Calculated properties

Calculations on brannerite-type CoV2O6 (temperature: 300) with Boltzmann equation in r2SCAN+U yield a mean width of the phonons, as a share of their frequency, in r2SCAN+U at 300 K of 3.4 % and a share of the lattice thermal conductivity that is tunnelling between modes at 300 K by the Boltzmann equation in r2SCAN+U of 9.49 %. Calculations on VOF (P21/m) (temperature: 300) with Boltzmann equation in r2SCAN+U yield a mean width of the phonons, as a share of their frequency, in r2SCAN+U at 300 K of 1.0 % and a share of the lattice thermal conductivity that is tunnelling between modes at 300 K by the Boltzmann equation in r2SCAN+U of 3.85 %. With Boltzmann equation in r2SCAN+U, we obtain for MoO2F (I4/m) (temperature: 300) a mean width of the phonons, as a share of their frequency, in r2SCAN+U at 300 K of 2.4 % and a share of the lattice thermal conductivity that is tunnelling between modes at 300 K by the Boltzmann equation in r2SCAN+U of 7.63 %. Calculations on KMnFeO4 (P21/m) (temperature: 300) with Boltzmann equation in r2SCAN+U yield a mean width of the phonons, as a share of their frequency, in r2SCAN+U at 300 K of 1.5 % and a share of the lattice thermal conductivity that is tunnelling between modes at 300 K by the Boltzmann equation in r2SCAN+U of 4.61 %. With Boltzmann equation in r2SCAN+U, we obtain for MoF4 (Fdd2) (temperature: 300) a mean width of the phonons, as a share of their frequency, in r2SCAN+U at 300 K of 4.1 % and a share of the lattice thermal conductivity that is tunnelling between modes at 300 K by the Boltzmann equation in r2SCAN+U of 10.94 %. With Boltzmann equation in r2SCAN+U, we obtain for PbNi2V2O8 (I41cd) (temperature: 300) a mean width of the phonons, as a share of their frequency, in r2SCAN+U at 300 K of 2.2 % and a share of the lattice thermal conductivity that is tunnelling between modes in r2SCAN+U at 300 K of 23 %. With Boltzmann equation in r2SCAN+U, we obtain for RbCrV3O8 (Cm) (temperature: 300) a mean width of the phonons, as a share of their frequency, in r2SCAN+U at 300 K of 2.5 % and a share of the lattice thermal conductivity that is tunnelling between modes at 300 K by the Boltzmann equation in r2SCAN+U of 6.33 %. Calculations on Ni3O4 (Cmmm) with Boltzmann equation in r2SCAN+U yield a mean width of the phonons, as a share of their frequency, in r2SCAN+U at 300 K of 1.1 %. With Boltzmann equation in r2SCAN+U, we obtain for Bi3Ni2TaO9 (P3c1) (temperature: 300) a mean width of the phonons, as a share of their frequency, in r2SCAN+U at 300 K of 7.4 % and a share of the lattice thermal conductivity that is tunnelling between modes in r2SCAN+U at 300 K of 49 %. With Boltzmann equation in r2SCAN+U, we obtain for MgV2O3 (P-3m1) (temperature: 300) a mean width of the phonons, as a share of their frequency, in r2SCAN+U at 300 K of 0.5 % and a share of the lattice thermal conductivity that is tunnelling between modes at 300 K by the Boltzmann equation in r2SCAN+U of 0.72 %. With Boltzmann equation in r2SCAN+U, we obtain for CuZnAsO4 (R3) (temperature: 300) a mean width of the phonons, as a share of their frequency, in r2SCAN+U at 300 K of 8.1 %. With Boltzmann equation in r2SCAN+U, we obtain for Na2PbNiO4 (C2/c) a mean width of the phonons, as a share of their frequency, in r2SCAN+U at 300 K of 2.4 %. Calculations on Sr3WO6 (P43) (temperature: 300) with Boltzmann equation in r2SCAN+U yield a mean width of the phonons, as a share of their frequency, in r2SCAN+U at 300 K of 4.3 % and a share of the lattice thermal conductivity that is tunnelling between modes in r2SCAN+U at 300 K of 47 %. With Boltzmann equation in r2SCAN+U, we obtain for SmMoO3 (Pnma) (temperature: 300) a mean width of the phonons, as a share of their frequency, in r2SCAN+U at 300 K of 2.7 % and a share of the lattice thermal conductivity that is tunnelling between modes at 300 K by the Boltzmann equation in r2SCAN+U of 10.00 %. Calculations on TaVO4 (I41/a) (temperature: 300) with Boltzmann equation in r2SCAN+U yield a mean width of the phonons, as a share of their frequency, in r2SCAN+U at 300 K of 2.0 %. Calculations on NaMn2FeO6 (C2/m) (temperature: 300) with Boltzmann equation in r2SCAN+U yield a mean width of the phonons, as a share of their frequency, in r2SCAN+U at 300 K of 1.7 % and a share of the lattice thermal conductivity that is tunnelling between modes at 300 K by the Boltzmann equation in r2SCAN+U of 3.90 %. With Boltzmann equation in r2SCAN+U, we obtain for Ti5V2O13 (P-1) (temperature: 300) a mean width of the phonons, as a share of their frequency, in r2SCAN+U at 300 K of 3.1 % and a share of the lattice thermal conductivity that is tunnelling between modes at 300 K by the Boltzmann equation in r2SCAN+U of 26.23 %. Calculations on Cs2NpO4 (I4/mmm) (temperature: 300) with Boltzmann equation in r2SCAN+U yield a mean width of the phonons, as a share of their frequency, in r2SCAN+U at 300 K of 2.5 % and a share of the lattice thermal conductivity that is tunnelling between modes at 300 K by the Boltzmann equation in r2SCAN+U of 4.00 %. With Boltzmann equation in r2SCAN+U, we obtain for KMn2FeO6 (P-31m) (temperature: 300) a mean width of the phonons, as a share of their frequency, in r2SCAN+U at 300 K of 2.0 % and a share of the lattice thermal conductivity that is tunnelling between modes at 300 K by the Boltzmann equation in r2SCAN+U of 4.02 %. With Boltzmann equation in r2SCAN+U, we obtain for Mg30ZnCrO32 (P4/mmm) a mean width of the phonons, as a share of their frequency, in r2SCAN+U at 300 K of 1.0 %. Calculations on Cu4ZnTa3O12 (R3) (temperature: 300) with Boltzmann equation in r2SCAN+U yield a mean width of the phonons, as a share of their frequency, in r2SCAN+U at 300 K of 3.1 % and a share of the lattice thermal conductivity that is tunnelling between modes at 300 K by the Boltzmann equation in r2SCAN+U of 26.36 %. Calculations on Cs2Ni2W3O12 (P213) (temperature: 300) with Boltzmann equation in r2SCAN+U yield a mean width of the phonons, as a share of their frequency, in r2SCAN+U at 300 K of 6.0 % and a share of the lattice thermal conductivity that is tunnelling between modes in r2SCAN+U at 300 K of 60 %. Calculations on Li2VO2Cl (C2/m) (temperature: 300) with Boltzmann equation in r2SCAN+U yield a mean width of the phonons, as a share of their frequency, in r2SCAN+U at 300 K of 6.0 % and a share of the lattice thermal conductivity that is tunnelling between modes at 300 K by the Boltzmann equation in r2SCAN+U of 11.68 %.